formula, case, functional, remark, "energy of formation from H₂O(g), CH₄(g) and H₂(g) [eV]"
COOH adsorbed on Ru(0001) precovered with 1.3 dmbd per nm², "1.59 nm² cell, dmbd: 2,3-dimethylbutadiene", r2SCAN+rVV10//rev-vdW-DF2, the same calculation in rev-vdW-DF2 missed its lab check on clean surfaces, 0.85